At the DFT (LDA) level, TiZnBi (space group I4/mmm) shows a minimum optical phonon frequency ω_min at the Γ point (imaginary modes negative) of 68.83 cm^-1.

At the SCAN+rVV10 level, ZrIn2Al (space group I4/mmm) shows a formation energy from the elements of -0.41 eV/atom.

According to DFT-r2SCAN, Hf3PbO8 (space group Immm) (-2% biaxial strain in the (001) plane) has a strain energy of 17.87 meV atom⁻¹ and a mean in-plane stress σ∥ (positive = tensile) of -11.56 GPa.

According to DFT-r2SCAN, In3Ga5P8 (space group R3m) has a formation energy from the elements of -0.43 eV/atom.

At the DFT (LDA) level, BaFe2C2 (space group I4/mmm) (+1.5% biaxial strain in the (001) plane) shows an electronic DOS in a window of about ±0.2 eV centered on the Fermi energy of 0.550 states/eV per atom and a mean in-plane stress σ∥ (positive = tensile) of 5.461 GPa.

According to DFT-PBEsol, HfZrO4 (space group Pc) (-1% biaxial strain in the (001) plane) has a strain energy of 2.856 meV atom⁻¹ and a mean in-plane stress σ∥ (positive = tensile) of -4.107 GPa.

According to DFT-PBEsol, V4InGeN2 (space group P-6m2) has a ρ(300 K) of 44.1 μΩ·cm.

According to HISS+SOC, wurtzite CdO (space group P63mc) has a calculated E_gap of 1.87 eV. Measurements on CdO (Fm-3m) find an optical gap of 2.5 eV (direct).